First-principles data

(0001) Au3 Ba1 Si3 Th2 surface (P6̄m2)
functional: DFT (PBE)
surface energy σ: 0.8 J m⁻²

Ge1 Hf1 Mo1 (Pnma)
functional: DFT (r2SCAN)
E_form: -0.6 eV atom⁻¹

Cu2 Ge1 I4 (C2/m)
functional: optB86b-vdW
volumetric mass density: 5.51 g cm⁻³
decomposition energy ΔEd (compound minus competing phases): 17 meV atom⁻¹

Ac1 S2 Y1 (R3̄m)
functional: DFT (r2SCAN)
E_form: -2.3 eV atom⁻¹

Rh Σ5(310) GB with B
functional: VASP (PBEsol)
grain boundary energy per unit area: 0.626 J m⁻²
solute segregation energy ΔE_seg: -1.43 eV per solute
segregation energy of the least strongly bound solute atom: -1.43 eV
GB expansion: 0.487 angstrom

GaAs with 50% GaP, doped with 10^19.9 cm⁻³ Be and 10^19.5 cm⁻³ Te, grown at 1000 °C with anion share 0.65
functional: VASP (PBEsol with hybrid band edges)
log₁₀ of the free-hole density nh in cm⁻³: 19.65
log10 dopant solubility [cm^-3]: 20.10
chemical-potential supersaturation: -0.101 eV

As1 Hf1 Pd1 (P6̄2m)
functional: DFT (r2SCAN)
E_form: -0.8 eV atom⁻¹

ZnO doped to 10^15.9 cm⁻³ with sodium, grown at 1100 °C in 10^0 bar of hydrogen with the anion chemical potential a fraction 1 of the way from the anion-poor to the anion-rich limit, and subsequently annealed at 900 °C
functional: VASP (PBEsol)
remark: hydrogen from H2 or its compound with the anion, whichever gives it the lower chemical potential
electron chemical potential at 300 K: 0.244 eV
acceptor ionization energy EA: 0.234 eV
log10 dopant solubility [cm^-3]: 20.66
chemical-potential supersaturation: -1.63 eV

Ce1 Ga2 Ni1 (Cmcm)
functional: DFT (r2SCAN)
largest site-resolved magnetic moment: 0.85 μ_B
net magnetization: 0.01 T
absolute spin polarisation at the Fermi level: 0.0 %
magnetic energy difference ΔE = E_other − EFM (lowest-energy other order): -4 meV per magnetic atom

GaP (dopant: Be, doping density: 10^15.6/cm³, growth: 750 °C at anion share 0)
functional: HSE (33% exact exchange) defect calculations
acceptor ionization energy EA: 0.0392 eV

GdOBr (P-6m2)
functional: DFT (r2SCAN)
largest site-resolved magnetic moment: 6.82 μ_B
net magnetization: 0.00 T
magnetic energy difference ΔE = E_other − EFM (lowest-energy other order): -1 meV per magnetic atom

Si: the Si(001) surface with 1 Ge and 3 H added, structure a29d19
functional: our DFT code (PBEsol)
E − E_initial: 1.21 eV